Simulation summary

At the DD-r2SCANH level, CuAgMnSiS4 (I-4) shows a net magnetization of 0.62 μB/atom.
According to PBEsol, BaSrBi2NiTe2O12 (R3) has a net magnetization of 0.11 μB/atom.
According to r2SCAN+D3(BJ), a sheet of VPt₂S₄Te₂ (C2/m) (1-layer slab) (remark: doubtful) has a net magnetization of 0.14 μB/atom.
According to HSE06, the (112̄0) PrAlH₆ surface (R3̄m) (film 9.4 angstroms in thickness) has a net magnetization of 0.25 μB/atom.
According to r2SCAN+D3(BJ), a sheet of VSn₂S₂Se₄ (Cm) (2-layer) has a net magnetization of 0.11 μB/atom.
According to PBEsol, the (112̄0) EuPdP surface (P6₃/mmc) (film 4.1 angstroms in thickness) has a net magnetization of 2.13 μB/atom.
At the r2SCAN level, Fe2Co (P-3m1) shows a net magnetization of 2.44 μB/atom.
According to SCAN+rVV10, MnPtSe₃S (Pm) (remark: doubtful: the cell isn't fully relaxed) has a net magnetization of 0.50 μB/atom.
At the LDA level, Fe2PtAl3 (P4/mmm) shows a net magnetization of 0.09 μB/atom.
At the LDA level, the (110) Co₄Ga₃Ge surface (P4/mmm) (film 6.0 angstroms in thickness) shows a net magnetization of 0.01 μB/atom.
At the BEEF-vdW level, sigma-dinickel diphosphate (remark: not the ground state) shows a net magnetization of 0.36 μB/atom.
According to PBEsol, the (001) LiFeSn₂O₆ surface (C2/c) (film 5.5 angstroms in thickness) (remark: not the ground state) has a net magnetization of 0.50 μB/atom.
At the optPBE-vdW level, TbGa2 (P6/mmm) shows a net magnetization of 1.98 μB/atom.
At the HSE06 level, the (010) Ca₂NiWO₆ surface (P2₁/c) (film 11.0 angstroms in thickness) shows a net magnetization of 0.20 μB/atom.
At the r2SCAN+D3(BJ)-ATM level, the (100) surface of Fr2MoOCl5 (I4mm) (3.6 Å film) shows a net magnetization of 0.11 μB/atom.
At the HSE06 level, the (100) surface of VRu4Ge3 (I4/mmm) (6.3 Å film) shows a net magnetization of 0.01 μB/atom.